DFT results

Formula; Space group; Case; Theory; Remark; Result
V6Ge2P; #157; neutral vanadium vacancy defect (Va_V) (13-fold site), pure-element reservoirs, 27-atom supercell; MS0; doubtful: it includes the strain energy of another functional's geometry; defect formation energy 2.28 eV
V7Ir; #229; -; HISS; -; electronic density of states near the Fermi level (within about 0.4 eV) 0.878 states/eV per atom
triclinic CuWO4; -; Bi dopant on a Cu site (BiCu), 1-in-4 replacement; PBE0; not the ground state; "theoretical electronic gap between occupied and empty levels 1.706 eV; total spin magnetic moment of the cell 2 μ_B; maximum site-projected spin moment 0.786 μ_B"
(10-10)-oriented MnFeAs surface; #189; 5.4 Å slab; DFT-PBEsol; -; E_surf 1.94 J/m2
Ba3Sr4; #139; La dopant on a Sr site (LaSr) (next to 6 Ba and 8 Sr), 1-in-20 replacement; DFT-r2SCAN; -; electronic density of states near the Fermi level (within about 0.4 eV) 1.429 states/eV per atom
Au2CuSn3; #149; neutral Cu vacancy defect (VCu), 36-atom host supercell; vdW-DF; -; electronic density of states near the Fermi level (within about 0.4 eV) 0.388 states/eV per atom
Li2MgIn; #225; -; DFT-r2SCAN; -; electronic density of states near the Fermi level (within about 0.4 eV) 0.273 states/eV per atom
(10-10)-oriented Y3PdIn2Al3 surface; #189; 6.2 Å slab; DFT-PBEsol; -; E_surf 1.33 J/m2
Ba4Co4Si3Ge; #107; -; SevenNet-l3i5 (machine-learned potential); doubtful: it relaxed to a cell whose proportions differ from the given one's by over 8%; heat of formation -0.50 eV/atom
BaCaO2; Pnma; Sc substituting for Ba, 1 in 8; DFT-r2SCAN; -; "total spin magnetic moment of the cell 1 μ_B; maximum site-projected spin moment 0.065 μ_B"
TiSbTe; #12; neutral Sb vacancy defect (VSb), pure-element reservoirs, 30-atom supercell; r2SCAN+D3(BJ); doubtful: it includes the strain energy of another functional's geometry; defect formation energy 1.23 eV
(001)-oriented Co4InS8 surface; #216; 14.4 Å slab; DFT-HSE06; -; work function 6.08 eV
Hf2TaS4Se2; #156; Fe dopant on a Ta site (FeTa), 1-in-4 replacement; r2SCAN+rVV10; doubtful; electronic density of states near the Fermi level (within about 0.4 eV) 0.180 states/eV per atom
ordered CaGa0.5Al0.5; #63; -; r2SCAN+D4; -; electronic density of states near the Fermi level (within about 0.4 eV) 0.553 states/eV per atom
HfTiPd4Al2; #187; Ge dopant on an Al site (GeAl), 1-in-8 replacement; DFT-r2SCAN; -; energy of substitution 0.47 eV
Ca2Ir2GaSi; #99; -; OFR2; -; electronic density of states near the Fermi level (within about 0.4 eV) 0.404 states/eV per atom
SnGe5; #8; neutral Sn vacancy defect (VSn) (site 1 of 2), Ge-rich limit, 36-atom supercell; DFT-r2SCAN; -; defect formation energy 2.65 eV
Y5HfN6; C2/m; (010) surface, 10.1 Å film; optB88-vdW; -; work function 2.69 eV
BiTe2Cl4; #2; -; HSE06+D3; -; theoretical VBM–CBM gap 1.81 eV
Mg3Zn2In; P4/mmm; -; HISS; -; theoretical VBM–CBM gap 0.00 eV
thortveitite (Sc2Si2O7); #12; Lu dopant on a Sc site (LuSc), 1-in-6 replacement; DFT-HSE06; -; "theoretical maximum bandgap in the neighbourhood of the Fermi energy 6.459 eV; theoretical electronic gap between occupied and empty levels 6.459 eV"
CaC6; #194; neutral Ca self-interstitial (Ca_i), Ca-rich limit, 42-atom supercell; DFT-PBEsol; doubtful: the cell, or its vacuum, may be too small for this result; defect formation energy 0.34 eV
Y6As5Bi; #12; neutral H at an interstitial site (H_i), pure-element reservoirs, 36-atom supercell; DFT-r2SCAN; -; defect formation energy 1.10 eV
(001)-oriented Ag2ZnF5 surface; #63; 5.3 Å slab; DFT-HSE06; -; theoretical VBM–CBM gap 0.00 eV
Sc4SbS3; #194; Pb dopant on a Sb site (PbSb), 1-in-6 replacement; r2SCAN+rVV10; doubtful: it includes the strain energy of another functional's geometry; energy of substitution 1.34 eV
ordered ZnS0.125Se0.875; #8; -; ωB97X; -; "theoretical maximum bandgap in the neighbourhood of the Fermi energy 6.796 eV; theoretical electronic gap between occupied and empty levels 6.796 eV"
Pd4AgSn; -; (100) slab, thickness t ≈ 8 Å (ordered-cell indices); TM; -; work function 4.48 eV
CaNi4Au8; #12; neutral Ca on the Ni site (CaNi), pure-element reservoirs, 26-atom supercell; DFT-r2SCAN; -; defect formation energy -0.13 eV
Co3Ag2Al3; #5; neutral Al on the Ag site (AlAg) (next to 2 Ag, 5 Al and 5 Co), pure-element reservoirs, 32-atom supercell; PET-OMat-S (machine-learned potential); -; defect formation energy -1.07 eV
Sr2IrN2; I4/mmm; -; PET-MAD-S 1.6 (machine-learned potential); -; "elastic stiffness coefficient c44 23.15 GPa; Voigt-Reuss-Hill Poisson ratio ν_VRH 0.292; longitudinal wave velocity of the polycrystalline aggregate 4.179 km/s; vt (polycrystal) 2.264 km/s; elastic Debye temperature θD 280.6 K"
SnPtS3Se; #8; freestanding sheet, 1-layer; DFT (LDA); -; theoretical VBM–CBM gap 1.35 eV
Y3LuZn4P4O4; Pm; -; MACE-MPA-0+D3(BJ) (machine-learned potential); -; "GH 52.87 GPa; VRH Young's modulus 135.9 GPa; highest phonon frequency at q = 0 for the cell used in the calculation 451.5 cm^-1; alloy formation enthalpy from the R-3m parent compounds LuZnPO and YZnPO -3.113 meV/atom; Voigt-Reuss-Hill Poisson ratio ν_VRH 0.285; longitudinal wave velocity of the polycrystalline aggregate 5.548 km/s"